First-principles data

We ran r2SCAN+rVV10 on the band of the antisymmetric C-H stretch of CH3 bonded to Si (6 modes per cell) at the reacting site after the step O-H* + SiMe3(NMe2) → O-SiMe3* + HNMe2 on Si(111) with each topmost Si atom capped by a single OH group (supercell cross-section 1.2 nm²) (remark: an idealized termination; the product may have lower forms) and found that its intensity-weighted mean harmonic frequency is 3098 cm^-1, its ν_anh (Morse estimate) is 2970 cm^-1 and its harmonic vibrational frequency upon H-to-D isotopic substitution is 2291 cm^-1.
We ran DFT-r2SCAN on ZnTe (F-43m) with N on 3.12% of the Te sites (5.6×10²⁰ cm⁻³) (periodic array of neutral dopants, at the undoped r2SCAN+rVV10 lattice, no spin-orbit coupling) (remark: not checked against measurements) and found that its height of the valence-band maximum (VBM) above the Fermi energy is 0.139 eV and its height of the conduction-band minimum (CBM) above the Fermi energy is 1.552 eV.